DFT results

BiYO2S (P3m1) / r2SCAN / electron DOS mass mde 2.0 m₀ / Nc at 300 K 7.2e+19 cm^-3 / energy of the next conduction band above the lowest one 1.62 eV / hole mass 0.72 m₀ / valence-band density-of-states effective mass 0.92 m₀ / Nv at 300 K 2.2e+19 cm^-3
TaCu3TeS3 (R3m) / r2SCAN / electron DOS mass mde 2.9 m₀ / Nc at 300 K 1.3e+20 cm^-3 / energy of the next conduction band above the lowest one 0.40 eV / hole mass 0.80 m₀ / valence-band density-of-states effective mass 1.2 m₀ / Nv at 300 K 3.2e+19 cm^-3
Ba2TeS4 (P21/m) / r2SCAN+rVV10 / electron DOS mass mde 0.81 m₀ / Nc at 300 K 1.8e+19 cm^-3 / energy of the next conduction band above the lowest one 0.29 eV / hole mass 1.6 m₀ / valence-band density-of-states effective mass 3.0 m₀ / Nv at 300 K 1.3e+20 cm^-3
Rb2LiPdF6 (rubidium lithium palladium fluoride) (I4/mmm) / r2SCAN / electron DOS mass mde 12 m₀ / Nc at 300 K 1.1e+21 cm^-3 / energy distance to the next-lowest conduction band with the same spin orientation 0.30 eV / hole mass 6.0 m₀ / valence-band density-of-states effective mass 6.7 m₀ / Nv at 300 K 4.4e+20 cm^-3
RbGaSe2O8 (C2/m) / r2SCAN / electron DOS mass mde 0.59 m₀ / Nc at 300 K 1.1e+19 cm^-3 / energy of the next conduction band above the lowest one 1.40 eV / hole mass 3.5 m₀ / valence-band density-of-states effective mass 4.5 m₀ / Nv at 300 K 2.4e+20 cm^-3
NaPb2NpBr8 (P2/m) / r2SCAN+rVV10 / electron DOS mass mde 12 m₀ / Nc at 300 K 1.1e+21 cm^-3 / energy distance to the next-lowest conduction band with the same spin orientation 0.04 eV / E_CBM(opposite spin) − E_CBM 0.45 eV / hole mass 8.4 m₀ / valence-band density-of-states effective mass 6.4 m₀
LaCaSbTe (R3m) / r2SCAN+rVV10 / electron DOS mass mde 0.88 m₀ / Nc at 300 K 2.1e+19 cm^-3 / energy of the next conduction band above the lowest one 1.57 eV / hole mass 0.66 m₀ / valence-band density-of-states effective mass 0.98 m₀ / Nv at 300 K 2.4e+19 cm^-3
Ag3VCl7 (Cm) / r2SCAN+U+rVV10 / electron DOS mass mde 4.2 m₀ / Nc at 300 K 2.2e+20 cm^-3 / energy distance to the next-lowest conduction band with the same spin orientation 0.12 eV / E_CBM(opposite spin) − E_CBM 1.24 eV / hole mass 3.3 m₀ / valence-band density-of-states effective mass 6.2 m₀
Sr2AlGeP (P21/m) / r2SCAN+rVV10 / electron DOS mass mde 1.7 m₀ / Nc at 300 K 5.5e+19 cm^-3 / energy of the next conduction band above the lowest one 0.00 eV / hole mass 0.26 m₀ / valence-band density-of-states effective mass 0.51 m₀ / Nv at 300 K 9.1e+18 cm^-3
CsAgBi2O4 (cesium silver bismuth oxide) (C2/m) / r2SCAN+rVV10 / electron DOS mass mde 1.2 m₀ / Nc at 300 K 3.3e+19 cm^-3 / energy of the next conduction band above the lowest one 0.35 eV / hole mass 1.8 m₀ / valence-band density-of-states effective mass 2.7 m₀ / Nv at 300 K 1.1e+20 cm^-3
Rb2ScNpTe4 (rubidium scandium neptunium telluride) (P2/m) / r2SCAN+rVV10 / electron DOS mass mde 1.2 m₀ / Nc at 300 K 3.1e+19 cm^-3 / energy distance to the next-lowest conduction band with the same spin orientation 0.03 eV / hole mass 0.68 m₀ / valence-band density-of-states effective mass 1.7 m₀ / Nv at 300 K 5.7e+19 cm^-3
RhPbIO6 (P312) / r2SCAN / electron DOS mass mde 1.1 m₀ / Nc at 300 K 2.7e+19 cm^-3 / energy of the next conduction band above the lowest one 1.22 eV / hole mass 2.9 m₀ / valence-band density-of-states effective mass 5.3 m₀ / Nv at 300 K 3.1e+20 cm^-3